First-principles data

* Ag3CdHg2P3S12 [C2]: PET-MAD-S 1.6 (machine-learned potential) transverse speed of sound in a polycrystal 1.485 km/s, elastic Debye temperature 171.3 K
* SrBi2O4 [C2/m], Ba dopant on a Sr site, substituted fraction x = 1/4: r2SCAN+D3(BJ) substitution energy 0.27 eV